revPBE run on alabandite (MnS) (remark: not the ground state) finished: density of states within about 0.2 eV of the Fermi level = 0.490 states/eV per atom, mean Fermi velocity = 5.493 10⁵ m/s, spin polarisation near the Fermi level = 0.48 %, largest spin moment on one atom = 4.178 μB; vs experiment: ordered moment 5 μB (α, for Mn, 4.2 K)
PBE+SOC run on Pt2OTe, sheet finished: density of states within about 0.2 eV of the Fermi level = 0.854 states/eV per atom
GGA-PBEsol run on NbMo in Cmmm finished: density of states within about 0.2 eV of the Fermi level = 0.616 states/eV per atom, mean Fermi velocity = 7.808 10⁵ m/s, energy relative to the Cmm2 structure = -14.34 meV/atom
GGA-PBE run on rock salt TaC finished: density of states within about 0.2 eV of the Fermi level = 0.319 states/eV per atom, mean Fermi velocity = 9.505 10⁵ m/s, shear modulus (Hill average) = 218.7 GPa, Young's modulus (Hill average) = 536.4 GPa, elastic constant C11 = 725.9 GPa, elastic constant C12 = 127.6 GPa; vs experiment: shear modulus 221 GPa, Young's modulus 579 GPa, C11 550 GPa (B1, single crystal, neutron data), C12 150 GPa (B1, single crystal, neutron data)
PBE+D3(BJ) run on Li2H2PCl in Pm (remark: doubtful) finished: density of states within about 0.2 eV of the Fermi level = 0.049 states/eV per atom
r²SCAN run on MgCu2-type SrPd2, on the lattice of CaPd2 finished: density of states within about 0.2 eV of the Fermi level = 0.365 states/eV per atom, shear modulus (Hill average) = 46.15 GPa, Young's modulus (Hill average) = 123.7 GPa, elastic constant C11 = 174.7 GPa, elastic constant C12 = 105.7 GPa, elastic constant C44 = 56.10 GPa
LDA run on TiW2S3Se3 in P3m1 finished: density of states within about 0.2 eV of the Fermi level = 0.353 states/eV per atom
PW91 run on TaNb2C3 in Immm, -3.6% biaxial strain in the (100) plane finished: density of states within about 0.2 eV of the Fermi level = 0.333 states/eV per atom
LDA run on BC8 Sn finished: density of states within about 0.2 eV of the Fermi level = 0.270 states/eV per atom
GGA-PBE run on RuFeSi4 in R-3m finished: density of states within about 0.2 eV of the Fermi level = 0.557 states/eV per atom
GGA-PBE run on Hf2Ti7 in Amm2, +3% uniaxial strain along [100] finished: density of states within about 0.2 eV of the Fermi level = 0.996 states/eV per atom, energy relative to the unstrained cell = 10.51 meV/atom, uniaxial stress, positive in tension = 5.740 GPa
GGA-PBEsol run on TiTaNi4 in F-43m finished: density of states within about 0.2 eV of the Fermi level = 1.426 states/eV per atom, largest spin moment on one atom = 0.009 μB
r²SCAN run on NiAgSn2Al2 in P-6m2 finished: density of states within about 0.2 eV of the Fermi level = 0.333 states/eV per atom
LDA run on Mn6InSb in P-6m2, no spin finished: density of states within about 0.2 eV of the Fermi level = 2.486 states/eV per atom
GGA-PBE run on HoB2 in P6/mmm, -1% biaxial strain in the (0001) plane (remark: doubtful) finished: density of states within about 0.2 eV of the Fermi level = 0.751 states/eV per atom, spin polarisation near the Fermi level = -48.21 %
r²SCAN run on α-Fe finished: density of states within about 0.2 eV of the Fermi level = 0.750 states/eV per atom, mean Fermi velocity = 4.432 10⁵ m/s, spin polarisation near the Fermi level = -67.47 %, shear modulus (Hill average) = 64.83 GPa, Young's modulus (Hill average) = 173.9 GPa, elastic constant C11 = 229.0 GPa; vs experiment: shear modulus 82 GPa (polycrystal, electrolytic), Young's modulus 211 GPa (electrolytic iron), C11 237 GPa (bcc, 250 K)
r²SCAN run on RhCuAl2 in P4mm, +2% biaxial strain in the (001) plane finished: density of states within about 0.2 eV of the Fermi level = 0.438 states/eV per atom, mean Fermi velocity = 4.983 10⁵ m/s
LAK run on TaNb3N4 in Pmm2, -1.5% biaxial strain in the (001) plane finished: density of states within about 0.2 eV of the Fermi level = 0.159 states/eV per atom
GGA-PBEsol run on Ti2NbAl5 in Pmm2, -1% biaxial strain in the (100) plane finished: density of states within about 0.2 eV of the Fermi level = 0.492 states/eV per atom
rev-vdW-DF2 run on HfTaSe4 in P-3m1, +3.6% shear strain between [11-20] and [0001] finished: density of states within about 0.2 eV of the Fermi level = 0.398 states/eV per atom, energy relative to the unstrained cell = 1.517 meV/atom, shear stress = 0.577 GPa
GGA-PBEsol run on WTiSi2 in Pmc21, +2% biaxial strain in the (001) plane finished: density of states within about 0.2 eV of the Fermi level = 0.696 states/eV per atom, energy relative to the unstrained cell = 11.43 meV/atom, mean in-plane stress, positive in tension = 6.528 GPa
r²SCAN run on TiPdSi2 in Pmmm finished: density of states within about 0.2 eV of the Fermi level = 0.453 states/eV per atom, mean Fermi velocity = 4.898 10⁵ m/s
GGA-PBEsol run on Nb4CN3 in P-3m1 finished: density of states within about 0.2 eV of the Fermi level = 0.299 states/eV per atom
optB88-vdW run on GeSi4C5 in R3m finished: density of states within about 0.2 eV of the Fermi level = 0.162 states/eV per atom